Simulation summary

formula; case; theory; remark; Arrhenius E_des for intact molecular desorption at 400 °C [eV]; decadic logarithm of the molecular desorption rate constant in s⁻¹ at 250 °C; decadic logarithm of the molecular desorption rate constant in s⁻¹ at 400 °C; decadic logarithm of the molecular desorption rate constant in s⁻¹ at 550 °C
amorphous SiO2 with 4.1 OH per nm²; "MoF6 adsorbed on a full inhibitor layer of bis(dimethylamino)dimethylsilane (bound by SiMe2(NMe2)2 + H* → SiC4H12N* + C2H7N; 2.1 per nm²), 1.45 nm² cell"; transition-state theory on rev-vdW-DF2//r2SCAN+rVV10; "not checked against measurements; one patch of a glass that a learned potential made; the slab has a lower form; with estimated vibrations"; 0.45; 10.9; 11.9; 12.5